Computed values

When a (101)-oriented tetragonal CsHS surface (space group I4/m) (12.0 Å slab) is calculated with r2SCAN meta-GGA, the conduction band minimum below the vacuum level is 0.7 eV. When the (11-20) surface of CsScMnBr6 (space group P312) (3.4 Å film) is calculated with DFT (PBEsol), the conduction band minimum below the vacuum level is 3.7 eV. When a (110)-oriented tetragonal TaO2 surface (space group I41/a) (6.8 Å slab) is calculated with SG4, the conduction band minimum below the vacuum level is 3.7 eV. When a (010)-oriented monoclinic AuAlS2 surface (space group P2/c) (10.6 Å slab) is calculated with mTASK, the conduction band minimum below the vacuum level is 3.0 eV. When a (110)-oriented monoclinic Mg2Nb2O7 surface (space group C2/m) (15.5 Å slab) is calculated with DFT (PBEsol), the conduction band minimum below the vacuum level is 4.2 eV. When a (11-20)-oriented trigonal CsGaBiH surface (space group P3m1) (11.3 Å slab) is calculated with AM05, the conduction band minimum below the vacuum level is 2.1 eV. When a (100)-oriented orthorhombic Mg2MnSe3 surface (space group Imm2) (6.3 Å slab) is calculated with DFT-LDA (remark: not the ground state), the conduction band minimum below the vacuum level is 4.6 eV. When a (110)-oriented monoclinic Sr2Sn3O8 surface (space group C2/m) (11.1 Å slab) is calculated with DFT (PBEsol), the conduction band minimum below the vacuum level is 3.5 eV. When the (11-20) surface of KNaCd2Sb2 (space group P-3m1) (7.2 Å film) is calculated with r2SCAN meta-GGA, the conduction band minimum below the vacuum level is 3.7 eV. We ran r2SCAN meta-GGA on the (010) surface of Cd2Zn3Se2Te3 (space group Cm) (4.3 Å film) and found that its conduction band minimum below the vacuum level is 3.2 eV. We ran DFT-LDA on the (100) surface of SrSeO3 (space group P21/m) (8.4 Å film) and found that its conduction band minimum below the vacuum level is 1.7 eV. When SrTiO3 (perovskite, Pm-3m) is measured, the electron affinity is 4.1 eV. When a (100)-oriented monoclinic SrTiO3 surface (space group P21/m) (5.4 Å slab) is calculated with DFT (PBEsol), the conduction band minimum below the vacuum level is 1.5 eV.